Calculated properties

β-SiC, Be-for-Si substitution (BeSi), q = -1, 1 unpaired spin by r²SCAN -> on-site force constant of Be (softest direction) 6.2 eV/Å², on-site force constant of Be (intermediate direction) 12.3 eV/Å², on-site force constant of Be (stiffest direction) 12.3 eV/Å²